First-principles data

ordered Sc₀.₇₅Ga₀.₂₅N (P2₁/m) by r2SCAN → V/N 11.0 Å3/atom
Sn4Si4C5Ge3 (P3m1), at 1.5 GPa by rev-vdW-DF2 → lattice constant a 3.427 Å, lattice parameter c 26.71 Å, crystal density 5.286 g/cm^3, nearest-neighbor distance averaged over all atoms 2.096 Å, shortest Ge–neighbor distance in the first coordination shell 2.272 Å, maximum first-shell bond length around germanium 2.727 Å